Pt2SbTe2 [P63/mmc] | r2SCAN+rVV10 | states at the Fermi level per eV per atom of its element (Pt 5d): 0.25 | states at the Fermi level per eV per atom of its element (Sb 5s): 0.027 | states at the Fermi level per eV per atom of its element (Sb 5p): 0.18 | states at the Fermi level per eV per atom of its element (Te 5s): 0.017 | states at the Fermi level per eV per atom of its element (Te 5p): 0.42
Sc3Mg2Cu3 [Immm] | r2SCAN | states at the Fermi level per eV per atom of its element (Sc 3d): 0.99 | states at the Fermi level per eV per atom of its element (Cu 3d): 0.11
ZrAl [Pbcm] | r2SCAN | states at the Fermi level per eV per atom of its element (Zr 4d): 0.77 | states at the Fermi level per eV per atom of its element (Al 3p): 0.22
Ca4MgIn5 [P4/mmm] | r2SCAN | states at the Fermi level per eV per atom of its element (Ca 3d): 0.32 | states at the Fermi level per eV per atom of its element (In 5s): 0.051 | states at the Fermi level per eV per atom of its element (In 5p): 0.48
YbFeRhGe2 [I-4m2] | r2SCAN | states at the Fermi level per eV per atom of its element (Yb 5d): 0.21 | states at the Fermi level per eV per atom of its element (Yb 4f): 1.13 | states at the Fermi level per eV per atom of its element (Fe 3d): 0.68 | states at the Fermi level per eV per atom of its element (Rh 4d): 0.36 | states at the Fermi level per eV per atom of its element (Ge 4s): 0.017 | states at the Fermi level per eV per atom of its element (Ge 4p): 0.15
LaAuGa [Imm2] | r2SCAN | states at the Fermi level per eV per atom of its element (La 5d): 0.69 | states at the Fermi level per eV per atom of its element (La 4f): 0.076 | states at the Fermi level per eV per atom of its element (Au 5d): 0.038 | states at the Fermi level per eV per atom of its element (Ga 4s): 0.019 | states at the Fermi level per eV per atom of its element (Ga 4p): 0.22
Mn6RuIr [P4/m] | r2SCAN | states at the Fermi level per eV per atom of its element (Mn 3d): 0.49 | states at the Fermi level per eV per atom of its element (Ru 4d): 0.50 | states at the Fermi level per eV per atom of its element (Ir 5d): 0.29
CaOsSi [P4/nmm] | r2SCAN | states at the Fermi level per eV per atom of its element (Ca 3d): 0.17 | states at the Fermi level per eV per atom of its element (Os 5d): 0.60 | states at the Fermi level per eV per atom of its element (Si 3p): 0.22
La4SbAs2Se [P2/m] | r2SCAN+rVV10 | states at the Fermi level per eV per atom of its element (Se 4p): 0.042
Zr4MoNi [F-43m] | r2SCAN | states at the Fermi level per eV per atom of its element (Zr 4d): 0.72 | states at the Fermi level per eV per atom of its element (Mo 4d): 0.83 | states at the Fermi level per eV per atom of its element (Ni 3d): 0.23
Fe8Ge [I4/mmm] | r2SCAN | states at the Fermi level per eV per atom of its element (Fe 3d): 0.64 | states at the Fermi level per eV per atom of its element (Ge 4s): 0.059 | states at the Fermi level per eV per atom of its element (Ge 4p): 0.28
Zr2TiAu [Ama2] | r2SCAN | states at the Fermi level per eV per atom of its element (Zr 4d): 0.94 | states at the Fermi level per eV per atom of its element (Ti 3d): 1.16 | states at the Fermi level per eV per atom of its element (Au 5d): 0.11
Ca2IrGa12 [P4/mmm] | r2SCAN | states at the Fermi level per eV per atom of its element (Ca 3d): 0.29 | states at the Fermi level per eV per atom of its element (Ir 5d): 0.27 | states at the Fermi level per eV per atom of its element (Ga 4s): 0.039 | states at the Fermi level per eV per atom of its element (Ga 4p): 0.24
Au2GaSn [Pmmn] | r2SCAN | states at the Fermi level per eV per atom of its element (Au 5d): 0.077 | states at the Fermi level per eV per atom of its element (Ga 4s): 0.11 | states at the Fermi level per eV per atom of its element (Ga 4p): 0.30 | states at the Fermi level per eV per atom of its element (Sn 5s): 0.083 | states at the Fermi level per eV per atom of its element (Sn 5p): 0.40
NiRh4Zn5 [P4/mmm] | r2SCAN | states at the Fermi level per eV per atom of its element (Ni 3d): 0.51 | states at the Fermi level per eV per atom of its element (Rh 4d): 0.64 | states at the Fermi level per eV per atom of its element (Zn 3d): 0.019
La2Al3Sn [Pmm2] | r2SCAN | states at the Fermi level per eV per atom of its element (La 5d): 0.77 | states at the Fermi level per eV per atom of its element (La 4f): 0.058 | states at the Fermi level per eV per atom of its element (Al 3p): 0.18 | states at the Fermi level per eV per atom of its element (Sn 5s): 0.007 | states at the Fermi level per eV per atom of its element (Sn 5p): 0.11
YbRhCu [Imma] | r2SCAN | states at the Fermi level per eV per atom of its element (Yb 5d): 0.42 | states at the Fermi level per eV per atom of its element (Yb 4f): 2.94 | states at the Fermi level per eV per atom of its element (Rh 4d): 0.98 | states at the Fermi level per eV per atom of its element (Cu 3d): 0.19
La2RhGa4Sn2 [I4/mmm] | r2SCAN | states at the Fermi level per eV per atom of its element (Sn 5p): 0.23
Sc6C2O [Pnnm] | r2SCAN | states at the Fermi level per eV per atom of its element (Sc 3d): 0.65 | states at the Fermi level per eV per atom of its element (C 2p): 0.12 | states at the Fermi level per eV per atom of its element (O 2p): 0.034
Ag3Au4 [I4/mmm] | r2SCAN | states at the Fermi level per eV per atom of its element (Ag 4d): 0.048 | states at the Fermi level per eV per atom of its element (Au 5d): 0.068
CoNiP [Pnma] | r2SCAN | states at the Fermi level per eV per atom of its element (Co 3d): 0.54 | states at the Fermi level per eV per atom of its element (Ni 3d): 0.17 | states at the Fermi level per eV per atom of its element (P 3p): 0.14
Bi2Nb3S6 [P63/mcm] | r2SCAN | states at the Fermi level per eV per atom of its element (Bi 6s): 0.017 | states at the Fermi level per eV per atom of its element (Bi 6p): 0.19 | states at the Fermi level per eV per atom of its element (Nb 4d): 0.86 | states at the Fermi level per eV per atom of its element (S 3p): 0.10
Pd2IrSe2 [Ibam] | r2SCAN | states at the Fermi level per eV per atom of its element (Pd 4d): 0.32 | states at the Fermi level per eV per atom of its element (Ir 5d): 0.44 | states at the Fermi level per eV per atom of its element (Se 4p): 0.27
Ba6AuZn2N [P21/c] | r2SCAN | states at the Fermi level per eV per atom of its element (Ba 5d): 0.62 | states at the Fermi level per eV per atom of its element (Au 5d): 0.020 | states at the Fermi level per eV per atom of its element (Zn 3d): 0.002 | states at the Fermi level per eV per atom of its element (N 2p): 0.12